uranium bismuth oxide UBi2O6 [No. 164], (11-20) surface, slab thickness = 7.8 Å
functional: HISS
conduction band minimum below the vacuum level: 2.9 eV

O1 Te1 Zr1 [No. 129], nanosheet, 2L
functional: HISS+SOC
conduction band minimum below the vacuum level: 4.2 eV

ScTeI [P3m1], sheet, 2 layers
functional: DFT-LDA
remark: doubtful
conduction band minimum below the vacuum level: 4.1 eV

magnesium mercury zinc telluride MgHg2Zn2Te5 [No. 44], (100) surface, slab thickness = 8.9 Å
functional: DFT (PBEsol)
conduction band minimum below the vacuum level: 4.1 eV

gold aluminum sulfide AuAlS2 [No. 13], (010) surface, slab thickness = 7.1 Å
functional: HSE06 hybrid DFT
conduction band minimum below the vacuum level: 3.2 eV

GaTaO4 [Pbcn], (010) surface, 5.8 Å film
functional: HSE06 hybrid DFT
conduction band minimum below the vacuum level: 3.2 eV

HgZn4Te5 [I-4m2], (100) surface, 4.4 Å film
functional: DFT (PBEsol)
conduction band minimum below the vacuum level: 3.4 eV

(100)-oriented Al1 Ga2 N1 P2 surface [No. 119], slab thickness = 5.5 Å
functional: HISS
conduction band minimum below the vacuum level: 4.5 eV

hexagonal BN, nanosheet, 1L
functional: HSE06 hybrid DFT
conduction band minimum below the vacuum level: 1.0 eV
experiment: BN (cubic, F-43m): electron affinity = -0.3 eV

(010)-oriented Ag2 Ge1 S2 Te1 surface [No. 44], slab thickness = 17.8 Å
functional: DFT (PBEsol)
conduction band minimum below the vacuum level: 4.8 eV

MnTa2F12, sheet
functional: r2SCAN+rVV10
conduction band minimum below the vacuum level: 3.9 eV

manganese hafnium fluoride MnHfF6 [No. 148], (10-10) surface, slab thickness = 8.3 Å
functional: HISS
conduction band minimum below the vacuum level: 2.6 eV

Mg2CdHgSe4 [P3m1], (11-20) surface, 10.7 Å film
functional: DFT-LDA
conduction band minimum below the vacuum level: 4.6 eV

In2 S2 Se1 [No. 166], nanosheet, 1L
functional: HSEsol
conduction band minimum below the vacuum level: 5.7 eV

KICl2 [C2/c], (001) surface, 17.3 Å film
functional: r2SCAN+D3(BJ)-ATM+SOC
conduction band minimum below the vacuum level: 4.0 eV

orthorhombic SiP2 [No. 62], nanosheet, 3L
functional: PBEsol+D3(BJ)
conduction band minimum below the vacuum level: 4.3 eV